First-principles data

When a sheet of InGa3Se3S (Pm) (2 layers) is calculated with r2SCAN+D3(BJ), the electron effective mass is 0.18 m_e.